Calculated properties

When AgCd<sub>2</sub>AlS<sub>4</sub> (Pmn2<sub>1</sub>, orthorhombic) is calculated with NEVPT2, the Co²⁺ ⁴T_1(F) absorption band energy is 0.75 eV and the E(⁴T_1(P)) of Co²⁺ is 2.31 eV.

When ZnHfN<sub>2</sub> (P3m1, trigonal) is calculated with NEVPT2, the Co²⁺ ⁴T_1(F) absorption band energy is 0.85 eV and the E(⁴T_1(P)) of Co²⁺ is 2.38 eV.

We ran NEVPT2 on K<sub>2</sub>HgSiO<sub>4</sub> (I-4, tetragonal) and found that its Co²⁺ ⁴T_1(F) absorption band energy is 0.85 eV and its E(⁴T_1(P)) of Co²⁺ is 2.51 eV.

When α-Zn<sub>2</sub>SiO<sub>4</sub> is calculated with NEVPT2, the Co²⁺ ⁴T_1(F) absorption band energy is 0.94 eV and the E(⁴T_1(P)) of Co²⁺ is 2.53 eV.

We ran NEVPT2 on CuHgPS<sub>4</sub> (Pna2<sub>1</sub>, orthorhombic) and found that its Co²⁺ ⁴T_1(F) absorption band energy is 0.81 eV and its E(⁴T_1(P)) of Co²⁺ is 2.38 eV.

When Mg<sub>2</sub>ZnAs<sub>2</sub> (P3m1, trigonal) is calculated with NEVPT2, the Co²⁺ ⁴T_1(F) absorption band energy is 0.67 eV and the E(⁴T_1(P)) of Co²⁺ is 2.22 eV.